Calculations on LiAgH2F8 (P-1) with r2SCAN+rVV10 yield an energy above hull of 28 meV/atom, a cohesive energy of 2.89 eV/atom and a density of 3.40 g/cm³.
Calculations on Sr₂ScNi₃As₄ (P4̄m2, No. 115) with r2SCAN yield a volume of 18.8 Å³ per atom.
With r2SCAN with spin–orbit coupling, we obtain for RbY(NH₂)₄ (C2/c, No. 15) a valence spin splitting of 0.00 meV, a valence spin splitting coefficient α of 0.00 eV Å, a conduction spin splitting of 0.00 meV and a conduction spin splitting coefficient α of 0.00 eV Å.
With r2SCAN, we obtain for YCu₂B₂C (I4/mmm, No. 139) a states at the Fermi level per eV per atom of its element (Y 4d) of 0.40, a states at the Fermi level per eV per atom of its element (Cu 3d) of 0.10, a states at the Fermi level per eV per atom of its element (B 2p) of 0.23 and a states at the Fermi level per eV per atom of its element (C 2p) of 0.062.